Q: What does hybrid DFT (HSE06) give for the Zn–Be complex (Zn_In–Be_In) in zinc-blende indium(III) phosphide (F4̄3m, no. 216)?
A: The total magnetization for charge state q = -2 is 0 μ_B.

Task: estimate the hybrid DFT (HSE06) result for the Cu–Ga complex (Cuᵢ–Ga_Al) in α-aluminum oxide (remark: the host may rearrange around Ga_Al–Cu_i(-1)).
Answer: total magnetization for charge state q = -1 0 μ_B

Q: What does hybrid DFT (HSE06) give for the F–As complex (Fᵢ–As_N) in wurtzite gallium(III) nitride (P6₃mc, no. 186) (remark: As_N–F_i can rearrange into a lower defect; the host may rearrange around As_N–F_i(+3))?
A: The total magnetization for charge state q = +3 is 0 μ_B.

Task: estimate the hybrid DFT (HSE06) result for the P–Al complex (P_Si–Al_Si) in 4H-silicon carbide.
Answer: total magnetization for charge state q = 0 0 μ_B

Task: estimate the hybrid DFT (HSE06) result for Zr on Hf's site next to a vacancy of Hf in HfO2 (Pca21) (remark: Zr_Hf–v_Hf can rearrange into a lower defect).
Answer: total magnetization for charge state q = -2 0 μ_B

Q: What does hybrid DFT (HSE06) give for the Sn–Ga complex (Sn_Ge–Ga_Ge) in germanium-I?
A: The total magnetization for charge state q = -1 is 0 μ_B.

Task: estimate the hybrid DFT (HSE06) result for Al on Y's site next to a vacancy of Y in cubic Y2O3 (Ia-3) (remark: the host may rearrange around Al_Y–v_Y(0)).
Answer: total magnetization for charge state q = 0 1 μ_B

Q: What does hybrid DFT (HSE06) give for the N–Mg complex (N_O–Mg_Ti) in anatase titania (remark: Mg_Ti–N_O(+5) has rearranged away from the named sites; Mg_Ti–N_O(+5) may not be converged)?
A: The total magnetization for charge state q = +5 is 0 μ_B.

Q: What does hybrid DFT (HSE06) give for Bi on Si's site next to a vacancy of Si in diamond cubic Si (Fd-3m) (remark: another spin is within 0.1 eV)?
A: The total magnetization for charge state q = +1 is 2 μ_B, the total magnetization for charge state q = 0 is 1 μ_B and the total magnetization for charge state q = -1 is 2 μ_B.

Task: estimate the hybrid DFT (HSE06) result for Al on Hf's site next to Ta on Hf's site in HfZrO4 (Pc) (an ordered alloy) (remark: the host may rearrange around Al_Hf–Ta_Hf(+2)).
Answer: total magnetization for charge state q = +2 2 μ_B

Q: What does hybrid DFT (HSE06) give for F on O's site next to a vacancy of Ge in alpha-quartz GeO2 (P3121) (remark: a lower state of F_O–v_Ge(+2) may be missing; F_O–v_Ge can rearrange into a lower defect)?
A: The total magnetization for charge state q = +2 is 1 μ_B.

Task: estimate the hybrid DFT (HSE06) result for the Li–N complex (Liᵢ–N_O) in wurtzite zinc(II) oxide (P6₃mc, no. 186).
Answer: total magnetization for charge state q = +1 1 μ_B and total magnetization for charge state q = 0 0 μ_B